Computed values

In2IBr (Amm2) | r2SCAN | electronic permittivity by r2SCAN 8.48